HSE06 run on BaSrLa2Au8 (Immm) (remark: doubtful: this method may have relaxed the cell to another structure than the given one) finished: enthalpy of mixing ΔH_mix from the P6/mmm end members BaLaAu4 and SrLaAu4 = 1.047 meV atom⁻¹
HSE06 run on Mg2CdHgSe4 (Pm) finished: volume = 29 Å³ per atom
GGA-PBEsol run on ZnH4O2BrCl (Cm) finished: theoretical density = 3.076 g/cm^3, average nearest-neighbor distance ⟨d_NN⟩ = 1.384 Å, unit cell dimension a = 7.590 Å, b = 8.571 Å, cell length c = 3.667 Å, lattice angle β of the conventional cell = 101.2 deg
DD-r²SCANH run on ScKTe2 (P-42_1m) finished: calculated minimum vertical band gap = 1.707 eV
GGA-PBEsol run on ZrTiAg (I4mm) finished: compression modulus = 118 GPa
DD-RSH-CAM run on Rb2Sc2F4Br3Cl (I4mm) finished: calculated minimum vertical band gap = 7.878 eV
r²SCAN run on CrNi5 (P-62m) finished: wavenumber of the lowest-lying optical phonon at the Brillouin zone centre (negative if imaginary) = 137.0 cm⁻¹
HLE17 run on CaGa2Se4 (I422) finished: electron effective mass = 0.38 m_0
HSE06 run on AgSnSb2 (Cmmm) finished: E_f = 0.1 eV/atom
HSE06 run on NaICl (P1) finished: electron effective mass = 0.88 m_0
N12 run on Cd2Hg3STe4 (Cm) finished: E_f = -0.2 eV/atom
HISS+SOC run on Cd2Zn2S3Se (Pm) finished: calculated band gap E_g = 2.8 eV
optPBE-vdW run on Ca3Al2Se6 (R3) finished: electron effective mass = 0.28 m_0
GGA-PBEsol run on Tl6Si5 (R-3c) finished: compression modulus = 49 GPa
PET-OMat-S+D3(BJ) (machine-learned potential) run on PdO2 (P6_3mc), biaxial ε_∥ = +1.5%, (0001) plane finished: isotropic average of the lattice thermal conductivity tensor at 300 K = 152.9 W m-1 K-1, lattice thermal conductivity perpendicular to the c axis at 300 K = 227.2 W m-1 K-1, lattice thermal conductivity κ_L along c at 300 K = 4.429 W m-1 K-1, Tr(κ_L)/3 at 300 K with zero isotopic mass variance = 184.5 W m-1 K-1
EAM (force field) run on AlZr2Au3 (P4/mmm) finished: compression modulus = 111 GPa